Simulation summary

- OH-terminated bixbyite In2O3(111) with a bridging OH density of 3.4 nm⁻², surface In atom (bonded to 5 O, and to S of the adsorbate; 1.4 Å below the adsorbate-free surface's top heavy atom; one of 2 alike) beside the adsorbed product of the step OH* + H2S → SH* + H2O, coverage = 0.56/nm2: r2SCAN+rVV10 (remark: the product may have lower forms) d_min(In–O) 2.14 Å, maximum In–O bond length 2.30 Å, In(surface)-S(adsorbate) bond distance 2.73 Å